{"compound": "Ba3RuO6", "space_group": "C2/m", "method": "r²SCAN", "linear strain along a (%) per 1% increase in volume": 0.28, "percent change in lattice parameter b per 1% change in volume": 0.34, "percentage lattice strain Δc/c at 1% volume dilatation": 0.28}
{"compound": "ilmenite-type LiNbO₃", "space_group": "R3̄", "method": "r²SCAN", "linear strain along a (%) per 1% increase in volume": 0.22, "percentage lattice strain Δc/c at 1% volume dilatation": 0.57}
{"compound": "orthorhombic Ta1 W3", "space_group": "Cmcm", "method": "r²SCAN", "linear strain along a (%) per 1% increase in volume": 0.35, "percent change in lattice parameter b per 1% change in volume": 0.34, "percentage lattice strain Δc/c at 1% volume dilatation": 0.31}
{"compound": "MgTa2O6", "space_group": "P321", "method": "r²SCAN", "linear strain along a (%) per 1% increase in volume": 0.36, "percentage lattice strain Δc/c at 1% volume dilatation": 0.28}
{"compound": "monoclinic Ca1 O6 V2", "space_group": "C2/c", "method": "r²SCAN", "linear strain along a (%) per 1% increase in volume": 0.18, "percent change in lattice parameter b per 1% change in volume": 0.52, "percentage lattice strain Δc/c at 1% volume dilatation": 0.23}
{"compound": "tetragonal O4 Pb1 Zr1", "space_group": "I4₁/a", "method": "r²SCAN", "linear strain along a (%) per 1% increase in volume": 0.26, "percentage lattice strain Δc/c at 1% volume dilatation": 0.48}
{"compound": "orthorhombic Ru₂Si₃", "method": "r²SCAN", "linear strain along a (%) per 1% increase in volume": 0.38, "percent change in lattice parameter b per 1% change in volume": 0.28, "percentage lattice strain Δc/c at 1% volume dilatation": 0.34}
{"compound": "tetragonal Ba1 Cu2 O2", "space_group": "I4₁/amd", "method": "r²SCAN", "linear strain along a (%) per 1% increase in volume": 0.47, "percentage lattice strain Δc/c at 1% volume dilatation": 0.07}
{"compound": "CaNiP2O7", "space_group": "P-1", "method": "r²SCAN+U", "linear strain along a (%) per 1% increase in volume": 0.17, "percent change in lattice parameter b per 1% change in volume": 0.19, "percentage lattice strain Δc/c at 1% volume dilatation": 0.68}
{"compound": "tetragonal Co3 Pd5", "space_group": "P4/mmm", "method": "r²SCAN", "linear strain along a (%) per 1% increase in volume": 0.32, "percentage lattice strain Δc/c at 1% volume dilatation": 0.36}
{"compound": "BaPr2MnS5", "space_group": "I4/mcm", "method": "r²SCAN", "linear strain along a (%) per 1% increase in volume": 0.33, "percentage lattice strain Δc/c at 1% volume dilatation": 0.34}
{"compound": "tetragonal In8 Ir1 Yb2", "space_group": "P4/mmm", "method": "r²SCAN", "linear strain along a (%) per 1% increase in volume": 0.32, "percentage lattice strain Δc/c at 1% volume dilatation": 0.36}